Calculations on BeHgZn2Te4 (space group P-4m2) (ordering with Pmm2 symmetry, 57% of pairs unlike) with GGA-PBE (remark: doubtful: it includes the strain energy of another functional's geometry) yield a total energy minus that of the Pmm2 configuration in which 29% of pairs are unlike of 1.352 meV atom⁻¹.